DFT results

r2SCAN with spin-orbit coupling predicts that BeZn3Se4 (#121) has a r²SCAN linear spin-splitting constant α_CBM of 0.01 eV Å, a r2SCAN Rashba fraction of the CBM spin texture of 0.00 % and a valley splitting at the valence band maximum (r2SCAN) of 0.000 meV.